Computed values

When AgCuO4 (space group Imma) (+1% uniaxial strain along [010]) is calculated with MACE-MPA-0 (machine-learned potential), the volume is 14 A^3/atom.
We ran PW91 on PdNi$_3$Sn$_4$ (space group No. 6) and found that its density of states N(E) averaged over approximately E$_F$ ± 0.2 eV is 0.291 states/eV per atom.
When TaSi$_2$CGe$_2$ (space group No. 156) is calculated with PET-OMat-S (machine-learned potential), the volume is 16 A^3/atom.
We ran PBEsol on AlInGa₂Zn₂O₈ (space group Pm, no. 6) (-1% uniaxial strain along [100]) and found that its volume is 11 A^3/atom.
When HfZrSi$_2$O$_8$ (space group No. 119) ((110) in-plane biaxial strain of -1%) is calculated with PBE, the calculated VBM–CBM gap is 4.7 eV.
We ran PBE on TaW$_2$N$_3$ (space group No. 164) (cell parameters taken from TaNb$_2$N$_3$) and found that its density of states N(E) averaged over approximately E$_F$ ± 0.2 eV is 0.507 states/eV per atom.
We ran HSE03 on Al4P3As (space group R3m) (+6.75% shear strain between [1-100] and [0001]) and found that its calculated minimum vertical band gap is 2.439 eV.
We ran PBEsol on Li$_2$Sr$_2$CTe (space group No. 31) (+1.6% uniaxial strain parallel to [100]) and found that its volume is 22 A^3/atom.